First-principles data

compound & space group & system & method & remark & result \\
\hline
amorphous ternary oxide containing indium and zinc in a mole ratio of 2 to 1 & - & O atom (neighbours In at 2.08 Å (which has 5 O), In at 2.08 Å (5 O), In at 2.18 Å (6 O)), undefected host, quenched structure no. 4, broadening width 1 eV, energies corrected to reproduce the experimental peak in ZnO & LAK with a full core hole on r²SCAN geometries & such values missed their lab check; a learned potential made the glass & onset of the O K-edge absorption (where the cross-section reaches 0.25 Mb) 531.17 eV; centroid of the O K-edge absorption (over 528 to 548 eV) 538.36 eV; peak energy of the O K-edge absorption (1st of 3 peaks) 532.8 eV; peak energy of the O K-edge absorption (2nd of 3 peaks) 537.2 eV; peak energy of the O K-edge absorption (3rd of 3 peaks) 545.7 eV \\
the gas-phase abstraction Rh(Me-amd)(CO)2 + CH3 → Rh(CH3NC(CH2)NCH3)(CO)2 + CH4 & - & Me-amd: N,N'-dimethylacetamidinate & ωB97M-V//ωB97X-D3(BJ) & this method missed its lab check on activation energies & activation enthalpy at 298 K (from separated reactants, doublet path) 40.1 kJ/mol \\
BH2 adsorbed on Ru(0001) precovered with 1.3 hfac per nm² & - & 1.59 nm² cell, hfac: hexafluoroacetylacetonate & rev-vdW-DF2 & - & net Bader charge on the adsorbate -0.15 e; work function change on adsorption -0.04 eV; highest harmonic wavenumber of the adsorbate 1888 cm-1 \\
zinc-blende BP & F-43m & La on B's site, charge +1, 1 unpaired electron, La relaxed off the site, no free-carrier scattering & HSE06 (partly with r²SCAN force constants) + T-matrix and Boltzmann transport & the same calculation in r2SCAN missed its lab check on dopants that give free carriers; leaves out scattering by the defect's spin or reorientation; rough, as its electronic state depends on the k-points & lattice thermal conductivity at 300 K (1e17 defects/cm³) 527 W/(m K); lattice thermal conductivity at 300 K (1e18 defects/cm³) 474 W/(m K); lattice thermal conductivity at 300 K (1e19 defects/cm³) 297 W/(m K); lattice thermal conductivity at 300 K (1e20 defects/cm³) 92.5 W/(m K) \\
a-InGaZnO (In:Ga:Zn = 3:2:1) & - & Zn atom (bonded to 4 O; to 5 O without the defect; 3.54 Å from the defect) at interstitial H (charge -1; as H on metal; nearest metals Zn at 1.6 Å, In at 1.9 Å, In at 2.8 Å, Ga at 3.1 Å and In at 3.4 Å) & r2SCAN meta-GGA & such values missed their lab check; a learned potential made the glass; usually not the lowest form at this charge; includes a lasting rearrangement of the glass & quadrupole coupling C_Q of ⁶⁷Zn 20.3 MHz; field-gradient asymmetry η 0.85 \\
Mo(C6H6)2 adsorbed on bare Co(0001) & - & coverage 1.19 per nm², intact & r²SCAN+rVV10 & partly dissociated, with a bond stretched by over 18% & deformation energy of the surface 0.47 eV \\
ruthenium aluminide & #221 & Hf replacing Ru & RPBE on r²SCAN geometries & not checked against measurements & solution energy (against bulk Hf and bulk Ru) 0.33 eV \\
trigonal yttrium oxyfluoride & - & Er replacing Y & HSE06 hybrid DFT & a charge may not be stable; the carriers may be the host's own; the host's gap may be too narrow; 4f levels left out & transition level above valence band (-1/-2) 6.34 eV; transition level below conduction band (-1/-2) 0.30 eV \\
single Sn atom adsorbed on monolayer 1T-PtS$_2$ & - & - & r²SCAN+rVV10 & this method missed its lab check on barriers; may depend on the cell and k-mesh & hopping diffusion barrier in the easiest direction 0.108 eV \\
reaction SiH$_4$* → SiH$_3$* + H* on Si-terminated NbSi$_2$(10-12) precovered with 3.9 N(CH$_3$)$_2$ per nm² & - & surface cell area 1.53 nm² & harmonic transition-state theory on rev-vdW-DF2 & this method missed its lab check on clean surfaces' barriers; the layer rearranges into a higher form than its reference, and a lower one may exist & log10 of the backward rate constant in s⁻¹ (300 °C, per site at unit coverages) 8.3 \\
the aqueous cleavage of the Si-O bond of SiF3-OSiH3 (a cluster model of SiO2) by HF2⁻ & - & 3 further explicit waters, etchant at 1 mol/L, associative path & ωB97M-V/SMD//B3LYP-D4 & this method missed its lab check & Gibbs energy of the first transition state relative to the separated reactants (Si-F forms and H transfer, 25 °C) 16.4 kJ/mol \\
unsupported (111) nanosheet comprising 8 cationic layers of orthorhombic Pbcn-Hf$_{0.5}$Zr$_{0.5}$O$_2$ & - & indexing cell: 4.9 × 5.7 × 5.2 Å, cation order: alternating Hf/Zr planes, adsorbates: none & r²SCAN+rVV10 & this method missed its lab check; it may have no barrier to the lower form; only metastable & change from the bulk in the spacing between cation layers 1 and 2 (counted from the face with the higher vacuum level) -0.1 %; change from the bulk in the spacing between cation layers 2 and 3 (counted from the face with the higher vacuum level) 0.4 %; change from the bulk in the spacing between cation layers 3 and 4 (counted from the face with the higher vacuum level) 0.1 %; change from the bulk in the spacing between cation layers 4 and 5 (counted from the face with the higher vacuum level) 0.1 %; change from the bulk in the spacing between cation layers 5 and 6 (counted from the face with the higher vacuum level) 0.1 %; change from the bulk in the spacing between cation layers 6 and 7 (counted from the face with the higher vacuum level) 0.1 % \\
hydroxylated monoclinic ZrO$_2$ (-111) facet with 4.5 μ-OH groups per nm² & - & C atom (bonded to 2 H, C and Al; C-C 1.54 Å, C-Al 1.98 Å) of intact adsorbed AlEt3, areal coverage of 0.75 per square nanometer & r²SCAN ΔSCF on r²SCAN+rVV10 geometries & its lab check passed, but had no case like this; a bond of the surface opens & core-level C 1s binding energy (from the vacuum level of the adsorbate-free surface, calibrated to one measured line) 287.61 eV \\
amorphous Ga-Zn oxide (Ga:Zn = 1:2) & - & O atom (bonded to 1 Ga and 3 Zn; 3.09 Å from the defect) at an O vacancy holding two H (charge 0; as two H on metals; the missing O was bonded to 1 Ga and 3 Zn; nearest metals Ga at 1.7 Å, Zn at 2.2 Å, Zn at 2.4 Å, Zn at 2.5 Å and Zn at 3.3 Å) & HSE06 on r²SCAN geometries & such values missed their lab check; a learned potential made the glass; includes a lasting rearrangement of the glass & quadrupole coupling C_Q of ¹⁷O -2.32 MHz \\
polar orthorhombic (Pca21) Hf0.5Zr0.5O2 with Ag on 6.25% of the cation sites and compensating vacancies on 4.69% of the O sites & - & stress-free, one quasi-random Hf15Zr15Ag2O61 cell & HSE06 on r²SCAN+rVV10 geometries & not checked against measurements & calculated band gap (counting any defect levels) 3.98 eV \\
monoclinic HfO2 & P21/c & N on O's site next to Ti on Hf's site, charge +3, on the O site with 3 Hf at 2.04 to 2.14 Å & r2SCAN meta-GGA & such values missed their lab check & initial-state O 1s binding-energy shift from the perfect crystal (one atom 1.5 Å from the defect's centre) 3.13 eV; initial-state O 1s binding-energy shift from the perfect crystal (one atom 1.9 Å from the defect's centre) 2.79 eV; initial-state O 1s binding-energy shift from the perfect crystal (one atom 2.2 Å from the defect's centre) 1.07 eV; initial-state O 1s binding-energy shift from the perfect crystal (one atom 2.5 Å from the defect's centre) 0.91 eV; initial-state O 1s binding-energy shift from the perfect crystal (one atom 2.9 Å from the defect's centre) 0.94 eV; initial-state O 1s binding-energy shift from the perfect crystal (mean over 2 atoms 3.2 Å from the defect's centre, the lower in value of 2 sorts there) 0.55 eV \\
InMe3 adsorbed on a free monolayer of MoSe2 & - & 0.66 intact molecules per nm² & r²SCAN+rVV10 & not checked against measurements & adsorption energy (negative if bound) -0.57 eV \\
Mo3Si & Pm-3n & Fe on Si's site, rich limits set by the pure elements or spontaneous vacancies, ignoring other compounds & PBEsol on r²SCAN geometries & not checked against measurements & solution energy (Mo-rich, Fe from bulk Fe) 0.28 eV; solution energy (Si-rich, Fe from bulk Fe) 1.76 eV \\
antiparallel MgCl$_2$ bilayer at the midpoint of the sliding path from AbC AcB to AbC BaC & - & site order: bottom to top, uppercase = anion & HSE06-D3(BJ) on r²SCAN+rVV10 geometries & not checked against measurements; sensitive to the layer spacing, which this method didn't relax & energy relative to AbC AcB stacking 10.43 meV per unit cell \\
Si diffusion along the Σ13 (510)[001] symmetric tilt grain boundary in bcc Mo & - & - & r2SCAN meta-GGA & this method missed its lab check; may depend on the cell's width & migration barrier of the Si interstitial or interstitialcy (along [1-50]) 4.40 eV \\
corundum (aluminum oxide) & - & interstitial Al, spin state with total moment 0 μB for defect charge -1 and 1 μB for defect charge -2, metastable form of the defect at charge -1 & HSE06 hybrid DFT & a lower electronic state was found; such values missed their lab check & relaxation energy (charge -1, from the geometry of charge -2) 1.78 eV; Huang Rhys factor (charge -1, from the geometry of charge -2) 38; effective phonon energy (charge -1, along the -1/-2 configuration coordinate) 41 meV; effective phonon energy (charge -2, along the -1/-2 configuration coordinate) 51 meV; emission width at 0 K (hole capture at charge -2) 0.60 eV \\
(2×1) Si(100) with one hydrogen atom chemisorbed on each atom of the surface dimers & - & etch step H(g) → H (on the site's neighbour Si), with none of the surface's bonds parted, though Si-Si is stretched to 2.9 Å (the first reaction of H• near the C-Si back bond of (*Si)2(*SiH)CH; C in place of the reacting Si atom), 1.18 nm² surface cell & r²SCAN+rVV10 & - & length of the new Si-H bond in the product 1.52 Å \\
Al–P bond cleavage in AlCl2(H2O)-PH2 (a cluster model of AlP) by HF in aqueous solution & - & 3 additional explicit water molecules, 1 M etchant, pathway in which the metal first binds the incoming group & PBE0-D3(BJ)/SMD//B3LYP-D4 & this method missed its lab check; the metal has fewer neighbors than in many solids, so may react far more easily than its film; the metal may hold too few waters; ωB97M-V's barriers on metals are below measured ones & Gibbs energy barrier at 25 °C (largest rise from the reactants or any minimum reached first) 55.3 kJ/mol; log10 of the Eyring rate per bond in s⁻¹ (25 °C, 1 mol/L of etchant) 3.1 \\
bilayer of HfSSe (Se-Hf-S from the bottom) on HfS$_2$ in AbC BaC stacking & - & stacking listed bottom to top, anions in uppercase, layers strained to a common in-plane lattice constant & rev-vdW-DF2 & not checked against measurements & valence band maximum relative to the vacuum above -5.850 eV; conduction band minimum relative to the vacuum above -5.376 eV \\
hafnium diboride & #191 & one F atom captured by the Hf monovacancy, F coordinated by 6 B and 2 Hf & r2SCAN meta-GGA & - & Bader charge of F -0.76 e; Bader volume of F 9.1 Å³ \\
supported Sb_4 cluster on bare c-TaN(100) with a distorted substrate & - & most stable cluster geometry obtained, surface reaction not included & RPBE & the same calculation in r2SCAN+rVV10 missed its lab check; a soft, vacancy-free slab, unlike the real crystal & binding energy per atom against isolated adatoms (positive if bound) 0.50 eV; energy to detach one atom as an isolated adatom 0.78 eV \\
4H-SiC & P63mc & Mg on Si's site next to vanadium (V, which isn't a vacancy) on Si's site, 4H polytype, charge 0, spin 1/2, on the hexagonal site of Si and the quasi-cubic site of Si, about C1 symmetry, nucleus: Si with 4 C at 1.85 to 1.89 Å, 1.85 Å from the atom with the most spin, the lower in isotropic coupling's size of 2 such & r²SCAN on HSE06 geometries & the isotropic part lacks core polarization & isotropic ²⁹Si hyperfine coupling a 22.5 MHz; axial ²⁹Si hyperfine coupling b (A∥ = a + 2b) 0.44 MHz \\
polar Pca2_1 HfO$_2$(001) slab between the Ti faces of two TiN(111) electrodes shorted together & - & 8 cation planes thick, rock-salt TiN strained to fit the film, abrupt single-domain model, polarization counted from cubic fluorite, with 1/2 F added for each outermost cation at its top interface, polarized away from the top interface & r²SCAN+rVV10 & not checked against measurements & out-of-plane polarization in the film's middle as a share of the bulk's 99 % \\
gas-phase oxidative addition MoHCp(CO)2 + Si2H6 → MoH(SiH3)2Cp(CO)2 & - & - & r²SCAN-D4//ωB97X-D3(BJ) & the same calculation in ωB97M-V missed its lab check on activation energies & activation enthalpy at 298 K (from separated reactants, singlet path) -40.2 kJ/mol \\
interstitial O near the a-HfO$_2$/a-InGa$_3$Zn$_2$O$_8$ interface & - & 0.1 Å into amorphous HfO$_2$ from interface 2, bonded to 1 Hf + 2 O at charge +2 and to 2 Hf + 1 In at charge -2 & HSE06 hybrid DFT & one site in one model; the glass itself may hold the carrier; this method missed its lab check; includes rebonding & vertical level above valence band of amorphous InGa3Zn2O8 (charge +1 to 0) 2.42 eV; relaxation energy after the vertical transition (charge +1 to 0) 1.75 eV; mass-weighted displacement ΔQ between the charge states (+1/0) 11.9 amu^½ Å \\
SiH$_3$SiH$_2$ on Ir(111) with 7.8 preadsorbed Cl atoms per nm² & - & surface cell area 1.03 nm² & r²SCAN+rVV10//rev-vdW-DF2 & the same calculation in rev-vdW-DF2 missed its lab check on clean surfaces; a bond is so stretched that an adsorbate may be little more than its pieces; the search may have missed a lower arrangement of the layer & formation energy (against SiH4(g) and H2(g)) -2.59 eV \\
decomposition of adsorbed CHCHCH to adsorbed C$_2$H$_2$ and adsorbed CH on the Rh(100) surface & - & - & optB88-vdW//rev-vdW-DF2 & not checked against measurements & reaction energy (each species adsorbed separately) -0.60 eV \\